Calculated properties

r2SCAN+rVV10 run on KYbW2O8 [C2/c] (remark: the highest of several in any direction; with HSE06's ε∞) finished: zone-center LO phonon frequency = 951 cm-1